Relaxed structures from a DFT study of interstitial H near the interface of amorphous Al2O3 on SnO(001)

They can include metastable forms and reference structures, such as a clean host or a free molecule. Learned potentials proposed many of the starting structures, and made any amorphous part.

A periodic cell (Al100HO246Sn96, charge -1), relaxed in HSE06+D3(BJ):
443
Lattice="10.7281 10.7281 0 -10.7281 10.7281 0 0 0 28.4067" pbc="T T T"
Sn 1.745 2.03 1.742
Sn 4.542 4.616 1.7
Sn -0.779 4.71 1.678
Sn -3.585 7.348 1.685
Sn 7.144 7.348 1.686
Sn -1.049 10.096 1.701
Sn 9.678 10.095 1.7
Sn -3.641 12.667 1.708
Sn 7.088 12.667 1.708
Sn 1.745 12.758 1.743
Sn 4.542 15.346 1.7
Sn -0.779 15.44 1.679
Sn 1.812 7.456 1.86
Sn -6.452 9.993 1.888
Sn 4.276 9.993 1.888
Sn 1.812 18.184 1.86
O -2.171 3.334 2.726
O -2.172 14.063 2.724
O 0.285 0.74 2.83
O -2.122 6.021 2.813
O 3.233 6.044 2.795
O -5.045 8.612 2.834
O 5.684 8.612 2.834
O 0.326 8.796 2.841
O 0.285 11.469 2.833
O -2.121 16.75 2.815
O 3.233 16.772 2.795
O 0.326 19.524 2.839
O 3.195 3.347 2.914
O -4.807 5.932 2.856
O 5.922 5.932 2.856
O 0.572 6.117 2.91
O -2.35 8.706 2.909
O 8.378 8.706 2.91
O -5.092 11.297 2.869
O 5.637 11.297 2.869
O -4.856 13.976 2.946
O 5.873 13.976 2.945
O 3.195 14.075 2.914
O 0.573 16.846 2.911
O 0.5 3.422 2.963
O -7.78 11.397 2.986
O -2.416 11.399 2.979
O 2.949 11.397 2.987
O 8.312 11.399 2.98
O 0.5 14.151 2.964
O -7.724 8.697 3.16
O 3.006 8.696 3.16
Sn -0.96 2.047 4.009
Sn -3.473 4.633 3.97
Sn 1.869 4.706 4.038
Sn -0.925 7.389 4.004
Sn -3.697 10.006 4.042
Sn 7.031 10.006 4.043
Sn -0.961 12.777 4.009
Sn -3.473 15.362 3.97
Sn 1.869 15.435 4.039
Sn -0.924 18.119 4.005
Sn -6.223 7.271 4.056
Sn 4.506 7.27 4.056
Sn -9.139 10.111 4.097
Sn 1.59 10.111 4.098
Sn -6.292 12.711 4.07
Sn 4.437 12.712 4.069
Sn 1.772 1.942 6.533
Sn -0.787 4.61 6.52
Sn 4.578 4.576 6.524
Sn -3.561 7.264 6.521
Sn 1.799 7.308 6.522
Sn 7.171 7.266 6.524
Sn -6.381 9.944 6.534
Sn 4.346 9.944 6.527
Sn -1.018 9.974 6.523
Sn 9.706 9.975 6.531
Sn -3.597 12.626 6.522
Sn 7.138 12.624 6.525
Sn 1.769 12.669 6.528
Sn -0.786 15.346 6.521
Sn 4.578 15.311 6.524
Sn 1.802 18.035 6.53
O 0.329 0.605 7.598
O -2.141 3.242 7.599
O 3.217 3.255 7.639
O -2.125 5.932 7.626
O 3.239 5.94 7.594
O -5.012 8.583 7.599
O 0.345 8.645 7.6
O 5.717 8.584 7.591
O -5.04 11.267 7.614
O 0.326 11.336 7.593
O 5.692 11.268 7.605
O -2.148 13.976 7.584
O 3.216 13.987 7.629
O -2.118 16.668 7.637
O 3.243 16.673 7.604
O 0.347 19.377 7.606
O 0.531 3.286 7.727
O -4.801 5.905 7.699
O 0.565 5.967 7.695
O -2.327 8.609 7.722
O 8.4 8.614 7.736
O -7.726 11.303 7.705
O -2.361 11.296 7.726
O 3.004 11.305 7.699
O 8.37 11.295 7.743
O -4.832 13.947 7.727
O 0.528 14.015 7.725
O 5.902 13.955 7.715
O -4.796 16.626 7.688
O 0.569 16.697 7.704
O -7.69 8.623 7.768
O 3.037 8.62 7.757
Sn -0.907 1.918 8.804
Sn -3.464 4.57 8.801
Sn 1.9 4.616 8.801
Sn -6.238 7.255 8.804
Sn -0.878 7.283 8.8
Sn 4.484 7.254 8.798
Sn -3.698 9.936 8.807
Sn 7.019 9.936 8.809
Sn -9.064 9.974 8.804
Sn 1.669 9.972 8.81
Sn -6.268 12.622 8.812
Sn -0.913 12.647 8.789
Sn 4.457 12.623 8.805
Sn -3.463 15.302 8.802
Sn 1.901 15.339 8.803
Sn -0.879 18.013 8.815
Sn -0.741 4.446 11.254
Sn -3.598 7.219 11.305
Sn 1.902 7.24 11.308
Sn 7.058 7.28 11.333
Sn -1.05 9.926 11.277
Sn 4.353 9.881 11.345
Sn 9.713 9.952 11.322
Sn -8.89 12.549 11.265
Sn -3.588 12.528 11.319
Sn 1.808 12.525 11.282
Sn -6.03 15.249 11.3
Sn -0.732 15.182 11.25
Sn 4.695 15.221 11.294
Sn 1.917 17.942 11.283
Sn -6.394 9.879 11.36
Sn 7.113 12.471 11.371
O 0.34 0.531 12.326
O -2.05 5.848 12.314
O 5.549 8.413 12.27
O 0.279 8.552 12.334
O 0.269 11.258 12.3
O 5.552 11.339 12.256
O -2.085 13.838 12.33
O -7.41 13.889 12.334
O 3.313 13.874 12.322
O 3.334 16.577 12.346
O 0.313 19.276 12.345
O -2.041 3.175 12.416
O 0.636 5.886 12.441
O 3.323 5.86 12.352
O -5.015 8.547 12.422
O -5.052 11.205 12.434
O -1.99 16.5 12.375
O 0.678 16.61 12.43
O 0.639 3.188 12.455
O -4.721 5.862 12.506
O -7.725 11.232 12.532
O -2.399 11.158 12.527
O -4.761 13.866 12.549
O 0.604 13.906 12.479
O -4.682 16.522 12.505
O -7.705 8.526 12.603
O -2.351 8.466 12.609
O 2.919 11.214 12.579
O 8.39 11.204 12.63
O 6.001 13.93 12.551
O 8.364 8.399 12.665
O 2.933 8.527 12.682
Sn -0.852 7.164 13.349
Sn -0.816 17.871 13.366
Sn 2.023 4.493 13.503
Sn 2.023 15.193 13.506
Sn -0.803 1.881 13.634
Sn -3.383 4.496 13.614
Sn -9.099 9.915 13.649
Sn -3.724 9.872 13.646
Sn 4.481 12.519 13.612
Sn -6.249 12.575 13.637
Sn -0.87 12.57 13.595
Sn -3.372 15.213 13.604
Sn -6.22 7.165 13.66
Sn 4.498 7.235 13.659
Sn 1.603 9.914 13.661
Sn 7.684 9.844 14.122
H 9.449 9.721 14.657
O -0.238 4.567 15.639
O -0.216 15.281 15.648
Al -0.327 6.526 15.877
Al -0.3 17.248 15.884
O 1.506 6.27 16.067
O 1.536 16.983 16.078
O -7.637 8.805 16.438
O 3.069 8.818 16.437
Al 1.375 4.545 16.53
Al 1.388 15.265 16.549
O 0.094 8.201 16.674
O 0.123 18.905 16.7
O -1.779 6.063 16.927
O -1.768 16.785 16.92
O 2.578 3.48 17.029
Al 1.869 7.73 16.953
Al 1.892 18.445 16.964
Al -1.182 4.395 17.119
O 2.593 14.206 17.052
Al -1.173 15.118 17.119
O 0.556 1.613 17.343
O -1.841 10.782 17.326
O 8.878 10.794 17.336
O 0.559 12.346 17.342
O -2.083 2.989 17.612
Al -0.859 9.299 17.648
Al -6.86 9.792 17.598
Al 3.866 9.79 17.598
O -2.079 13.713 17.611
Al -0.855 20.033 17.616
O -4.91 14.771 17.691
O 5.819 14.775 17.691
Al -8.548 12.737 17.821
Al 2.183 12.734 17.831
Al -1.034 1.532 17.908
O 8.313 8.551 17.95
O -7.347 11.434 17.907
O 3.38 11.43 17.917
Al -1.032 12.255 17.904
O -2.417 8.549 17.977
O -5.072 9.417 17.991
O 5.653 9.415 17.989
O 0.296 4.723 18.066
O 0.3 15.448 18.077
Al -3.391 10.223 18.195
Al 7.334 10.224 18.193
Al -2.362 6.856 18.386
Al -3.756 13.717 18.395
Al 6.968 13.718 18.398
Al -2.356 17.589 18.372
O -6.346 6.696 18.505
O 4.382 6.694 18.502
O 1.736 7.118 18.656
O -4.013 11.973 18.715
O 6.71 11.974 18.718
O 1.749 17.838 18.668
O -3.96 6.644 18.924
O -3.956 17.375 18.912
Al -4.99 5.156 19.029
Al -5.182 7.912 18.982
Al 5.547 7.911 18.979
Al -4.985 15.885 19.025
O -7.668 9.326 19.117
O 3.067 9.321 19.121
O -0.019 9.439 19.216
O -0.025 20.171 19.201
Al 0.504 5.933 19.37
Al 0.503 16.662 19.375
O -1.146 1.242 19.625
O -1.263 6.206 19.593
O -1.141 11.965 19.623
O -1.264 16.941 19.589
Al 3.238 6.177 19.698
O -8.519 12.686 19.685
O 2.208 12.683 19.694
Al 3.234 16.91 19.7
O -3.652 4.091 19.824
Al -7.712 11.018 19.82
Al 3.018 11.014 19.824
O -3.648 14.82 19.82
Al 1.584 8.588 19.931
Al 1.573 19.324 19.925
O -3.05 10.124 19.978
O 7.675 10.119 19.973
O 1.894 5.033 20.201
O 1.891 15.765 20.215
O 4.565 5.155 20.432
Al 9.537 10.095 20.445
O 4.56 15.883 20.433
Al -1.188 10.093 20.455
Al -4.304 11.514 20.475
Al 6.423 11.514 20.476
O -5.044 8.404 20.708
O 5.685 8.4 20.706
O -6.167 11.329 20.654
O 4.562 11.327 20.659
Al 2.097 3.323 20.807
O 0.548 7.293 20.779
Al 2.097 14.051 20.812
O 0.546 18.027 20.779
O 2.995 7.365 21.04
O 2.997 18.094 21.046
Al -0.743 2.029 21.093
O -8.843 10.009 21.084
O 1.888 10.006 21.087
Al -0.742 12.756 21.091
O -1.79 8.481 21.312
O -1.79 19.211 21.309
Al -1.312 6.697 21.363
O -4.482 13.028 21.432
O 6.246 13.026 21.436
Al -1.313 17.428 21.36
Al -3.501 9.016 21.531
Al 7.228 9.015 21.528
O 0.57 3.074 21.587
Al -3.484 3.89 21.584
O 0.569 13.801 21.59
Al -3.483 14.62 21.58
O -1.881 3.158 21.827
O -0.664 11.135 21.841
O 10.063 11.133 21.838
O -7.168 13.907 21.802
O -1.881 13.885 21.824
O 3.56 13.907 21.806
O -2.857 5.815 21.905
Al -6.268 7.93 21.912
Al 4.46 7.929 21.91
O -2.858 16.543 21.902
Al -6.107 12.535 21.965
Al 4.621 12.535 21.968
Al 1.488 6.436 22.068
O -3.882 10.685 22.105
O 6.849 10.685 22.103
Al 1.49 17.164 22.064
Al 4.339 4.852 22.217
Al 4.338 15.581 22.218
O -0.147 5.6 22.342
O -0.148 16.329 22.337
O -5.739 6.498 22.726
O 4.988 6.498 22.725
Al -8.636 9.481 22.734
Al 2.093 9.482 22.738
Al -0.62 3.919 22.91
O 2.63 5.296 22.896
Al -0.621 14.649 22.907
O 2.63 16.025 22.899
O -6.876 9.222 22.959
O 3.853 9.22 22.959
O -4.72 15.056 23.004
O 6.007 15.056 23.006
Al -4.001 6.357 23.133
O -3.828 8.245 23.089
O 6.9 8.245 23.087
Al -4.001 17.085 23.131
O 1.493 7.85 23.225
O 1.492 18.577 23.224
O -6.342 11.812 23.55
Al -0.231 0.574 23.553
Al -3.357 11.343 23.611
Al -0.231 11.304 23.557
Al 7.372 11.344 23.61
O 4.385 11.811 23.552
O -9.368 10.611 23.832
O 1.36 10.613 23.834
O -0.236 2.301 23.905
O -0.237 13.031 23.907
O -1.797 10.684 24.11
O 8.932 10.685 24.109
O -3.443 13 24.118
O 7.284 13 24.12
O -1.611 4.402 24.328
Al -6.067 9.982 24.349
Al 4.661 9.982 24.349
O -1.609 15.132 24.326
Al 2.655 4.826 24.621
O -6.737 14.399 24.641
O 3.991 14.398 24.644
Al 2.656 15.555 24.623
Al -4.872 14.08 24.666
Al 5.855 14.079 24.667
O -3.588 6.634 24.835
O -4.323 10.399 24.817
O 6.406 10.399 24.816
O -3.589 17.362 24.833
Al 1.451 7.443 24.928
Al -3.803 8.441 24.889
Al 6.925 8.441 24.888
Al 1.451 18.171 24.927
Al -6.999 12.556 25.085
Al 3.728 12.556 25.087
O 1.072 4.299 25.184
O -5.597 8.41 25.246
O 5.131 8.41 25.246
O 1.073 15.028 25.187
Al -2.344 2.993 25.404
O 2.89 6.434 25.403
O -0.054 6.717 25.445
Al -2.343 13.723 25.401
O 2.89 17.163 25.405
O -0.054 17.446 25.445
Al 0.485 2.546 25.543
Al 0.485 13.277 25.545
O -7.131 10.618 25.622
O 3.596 10.617 25.623
Al -0.641 5.025 25.683
O -8.642 12.56 25.679
O 2.085 12.559 25.682
Al -0.641 15.755 25.682
O 1.434 8.907 25.801
Al -9.05 10.724 25.792
Al 1.678 10.724 25.794
O 1.435 19.635 25.8
O -0.049 0.577 25.928
O -3.75 4.028 25.883
Al -1.652 10.594 25.891
Al 9.077 10.595 25.89
O -0.05 11.305 25.927
O -5.44 12.768 25.877
O 5.288 12.766 25.879
O -3.749 14.757 25.881
O -2.261 8.856 26.005
O 8.467 8.856 26.004
Al -3.667 5.711 26.331
Al -6.41 7.212 26.289
Al 4.318 7.211 26.288
Al -3.666 16.44 26.329
O -0.877 3.316 26.426
Al -4.421 11.47 26.417
Al 6.307 11.468 26.417
O -2.717 11.901 26.415
O 8.011 11.901 26.415
O -0.878 14.046 26.426
Al -1.134 7.548 26.647
Al -1.133 18.277 26.646
O -1.957 5.972 26.835
O -1.957 16.701 26.834
O -5.183 6.225 26.974
O 5.545 6.224 26.973
O -7.308 8.241 27.424
O 3.42 8.239 27.424
Al -6.857 9.996 27.385
Al 3.872 9.995 27.385
Al 1.595 8.685 27.594
O -5.221 10.513 27.578
O 5.508 10.511 27.577
Al 1.596 19.414 27.592
O -8.608 10.406 27.669
O 2.12 10.405 27.67
O -0.052 8.146 27.86
O -0.052 18.875 27.859
